{"compound": "BiIn5", "space_group": "#155", "method": "DFT-PBEsol", "density of electronic states g(E) within roughly 0.2 eV on either side of the Fermi level [states/eV per atom]": 0.468, "stiffness matrix element C11 [GPa]": 70.22, "stiffness matrix element C12 [GPa]": 46.83, "stiffness matrix element C13 [GPa]": 23.88, "stiffness matrix element C33 [GPa]": 71.02, "stiffness matrix element C44 [GPa]": -6.40}
{"compound": "GeSiSn2", "space_group": "#40", "method": "optB88-vdW", "density of electronic states g(E) within roughly 0.2 eV on either side of the Fermi level [states/eV per atom]": 0.090}
{"compound": "ScPdAuZn", "space_group": "F-43m", "system": "(110) surface, 9.0 Å film", "method": "DFT-r2SCAN", "remark": "doubtful: the k-mesh, or the interpolation on it, may be too coarse", "density of electronic states g(E) within roughly 0.2 eV on either side of the Fermi level [states/eV per atom]": 0.476}
{"compound": "Cd2Dy", "space_group": "#191", "method": "SCAN+rVV10", "density of electronic states g(E) within roughly 0.2 eV on either side of the Fermi level [states/eV per atom]": 1.859, "average electron speed at the Fermi level [10⁵ m/s]": 1.843, "degree of spin polarisation around EF [%]": -69.77, "largest local spin magnetic moment μ_spin [Bohr magnetons]": 4.559}
{"compound": "Au5Cu4", "system": "(001) surface slab, t ≈ 7 Å, outermost Au atoms replaced with Li", "method": "DFT (LDA)", "remark": "doubtful", "density of electronic states g(E) within roughly 0.2 eV on either side of the Fermi level [states/eV per atom]": 0.285}
{"compound": "Fe6PtPdNi2", "space_group": "P4mm", "system": "(110) surface, 5.6 Å film", "method": "DFT-HSE06", "density of electronic states g(E) within roughly 0.2 eV on either side of the Fermi level [states/eV per atom]": 0.342, "largest local spin magnetic moment μ_spin [Bohr magnetons]": 3.523}
{"compound": "MoPd3Pt3", "system": "(0001) surface slab, with a thickness of about 9 Å, orientation given in the ordered crystal's own axes", "method": "DFT-PBEsol", "density of electronic states g(E) within roughly 0.2 eV on either side of the Fermi level [states/eV per atom]": 0.925}
{"compound": "Si6TaTi2(001) surface", "space_group": "#21", "system": "19.6 Å slab", "method": "DFT (LDA)", "density of electronic states g(E) within roughly 0.2 eV on either side of the Fermi level [states/eV per atom]": 0.439}